First-principles data

Calculations on orthorhombic intermetallic SrY5Ag6 [Cmmm] with DFT-r2SCAN yield a permittivity at 633 nm (ε1) of -3.6 and a permittivity at 633 nm (ε2) of 5.0.
With DFT-r2SCAN, we obtain for trigonal praseodymium aluminum silicide (PrAl2Si2) [P-3m1] a permittivity at 633 nm (ε1) of 8.6 and a permittivity at 633 nm (ε2) of 14.
Calculations on TbCuAs2 [P4/nmm] with DFT-r2SCAN yield a permittivity at 633 nm (ε1) of 2.3 and a permittivity at 633 nm (ε2) of 12.
With DFT-r2SCAN, we obtain for cubic intermetallic NbNi4Ag [F-43m] a permittivity at 633 nm (ε1) of -5.1 and a permittivity at 633 nm (ε2) of 23.
Calculations on monoclinic ordered Ta2.5Nb2.5Rh [C2/m] with DFT-r2SCAN yield a permittivity at 633 nm (ε1) of -11 and a permittivity at 633 nm (ε2) of 27.
With DFT-r2SCAN, we obtain for Sr3Ag4In4 [Immm] a permittivity at 633 nm (ε1) of -3.8 and a permittivity at 633 nm (ε2) of 15.
With DFT-r2SCAN, we obtain for rhombohedral intermetallic Sc3Rh4Al [R-3m] a permittivity at 633 nm (ε1) of -3.9 and a permittivity at 633 nm (ε2) of 12.
With DFT-r2SCAN, we obtain for orthorhombic intermetallic SrLa3Co [Cmmm] a permittivity at 633 nm (ε1) of -2.7 and a permittivity at 633 nm (ε2) of 18.
With DFT-r2SCAN, we obtain for tetragonal intermetallic Pt5Zn4Ga [P4/mmm] a permittivity at 633 nm (ε1) of -5.2 and a permittivity at 633 nm (ε2) of 13.
Calculations on tetragonal intermetallic Ba2Au4ZnGa3 [P-4m2] with DFT-r2SCAN yield a permittivity at 633 nm (ε1) of -11 and a permittivity at 633 nm (ε2) of 23.
With DFT-r2SCAN, we obtain for orthorhombic intermetallic ScZrPtGa [Amm2] a permittivity at 633 nm (ε1) of -0.84 and a permittivity at 633 nm (ε2) of 20.
Calculations on hexagonal intermetallic AgAu5 [P-62m] with DFT-r2SCAN yield a permittivity at 633 nm (ε1) of -11 and a permittivity at 633 nm (ε2) of 3.1.